[r²SCAN] MgAgAs-type ErPtSb: mean Bader charge (Er) = 1.69 e, mean Bader charge (Pt) = -1.48 e, mean Bader charge (Sb) = -0.21 e
[r²SCAN+U+rVV10] KHgCrCl6 (P-31c): mean Bader charge (K) = 0.87 e, mean Bader charge (Hg) = 0.97 e, mean Bader charge (Cr) = 1.68 e, mean Bader charge (Cl) = -0.59 e
[r²SCAN] CeZrGe2O8 (I-4m2): mean Bader charge (Ce) = 2.51 e, mean Bader charge (Zr) = 2.77 e, mean Bader charge (Ge) = 2.47 e, mean Bader charge (O) = -1.28 e
[r²SCAN] Bi2GeO5 (Cmc21): mean Bader charge (Bi) = 1.99 e, mean Bader charge (Ge) = 2.45 e, mean Bader charge (O) = -1.29 e
[r²SCAN] orthorhombic ZrCrAl (No. 74): mean Bader charge (Zr) = 1.07 e, mean Bader charge (Cr) = -0.57 e, mean Bader charge (Al) = -0.49 e
[r²SCAN+rVV10] monoclinic NaPuI4 (No. 12): mean Bader charge (Na) = 0.86 e, mean Bader charge (Pu) = 1.76 e, mean Bader charge (I) = -0.66 e
[r²SCAN] tetragonal V4Mo3Pt (No. 123): mean Bader charge (V) = 0.84 e, mean Bader charge (Mo) = -0.49 e, mean Bader charge (Pt) = -1.87 e
[r²SCAN+U] Ba6Ni7F26 (Immm): mean Bader charge (Ba) = 1.74 e, mean Bader charge (Ni) = 1.48 e, mean Bader charge (F) = -0.80 e
[r²SCAN] tetragonal MnPd12In3 (No. 123): mean Bader charge (Mn) = 0.97 e, mean Bader charge (Pd) = -0.29 e, mean Bader charge (In) = 0.85 e
[r²SCAN] tetragonal Cu2CdO4 (No. 88): mean Bader charge (Cu) = 1.26 e, mean Bader charge (Cd) = 1.40 e, mean Bader charge (O) = -0.98 e
[r²SCAN+rVV10] monoclinic KNI (No. 14): mean Bader charge (K) = 0.84 e, mean Bader charge (N) = -0.02 e, mean Bader charge (I) = -0.82 e
[r²SCAN+U+rVV10] orthorhombic CsCu4Cl7 (No. 31): mean Bader charge (Cs) = 0.89 e, mean Bader charge (Cu) = 0.82 e, mean Bader charge (Cl) = -0.59 e
[r²SCAN] ZrAu2Zn3 (P6/mmm): mean Bader charge (Zr) = 1.66 e, mean Bader charge (Au) = -1.03 e, mean Bader charge (Zn) = 0.13 e
[r²SCAN+U] monoclinic CsCo2P6O18 (No. 12): mean Bader charge (Cs) = 0.94 e, mean Bader charge (Co) = 1.73 e, mean Bader charge (P) = 3.89 e, mean Bader charge (O) = -1.54 e
[r²SCAN] tetragonal Y2MgRh5B2 (No. 127): mean Bader charge (Y) = 1.69 e, mean Bader charge (Mg) = 1.56 e, mean Bader charge (Rh) = -0.93 e, mean Bader charge (B) = -0.14 e
[r²SCAN+U] monoclinic Na2Co2B12O21 (No. 15): mean Bader charge (Na) = 0.91 e, mean Bader charge (Co) = 1.46 e, mean Bader charge (B) = 2.43 e, mean Bader charge (O) = -1.62 e
[r²SCAN] hexagonal Pd6In2P (No. 189): mean Bader charge (Pd) = -0.24 e, mean Bader charge (In) = 0.68 e, mean Bader charge (P) = 0.05 e
[r²SCAN+rVV10] La2CuBi4 (P-4m2): mean Bader charge (La) = 1.47 e, mean Bader charge (Cu) = -0.31 e, mean Bader charge (Bi) = -0.66 e
[r²SCAN+rVV10] KAuTe (P63/mmc): mean Bader charge (K) = 0.80 e, mean Bader charge (Au) = -0.44 e, mean Bader charge (Te) = -0.36 e
[r²SCAN+rVV10] triclinic C16H48Si8 (No. 2): mean Bader charge (Si) = 1.44 e, mean Bader charge (C) = -0.77 e, mean Bader charge (H) = 0.02 e
[r²SCAN] tetragonal MnCu8 (No. 139): mean Bader charge (Mn) = 0.70 e, mean Bader charge (Cu) = -0.09 e
[r²SCAN] tetragonal LaNiRhSnAs (No. 129): mean Bader charge (La) = 1.58 e, mean Bader charge (Ni) = -0.11 e, mean Bader charge (Rh) = -1.04 e, mean Bader charge (Sn) = 0.29 e, mean Bader charge (As) = -0.71 e
[r²SCAN] hexagonal Ti2TaGaC2 (No. 194): mean Bader charge (Ti) = 1.53 e, mean Bader charge (Ta) = 1.89 e, mean Bader charge (Ga) = -0.94 e, mean Bader charge (C) = -2.00 e
[r²SCAN+rVV10] tetragonal RaMn2Sb2 (No. 139): mean Bader charge (Ra) = 1.38 e, mean Bader charge (Mn) = 0.66 e, mean Bader charge (Sb) = -1.36 e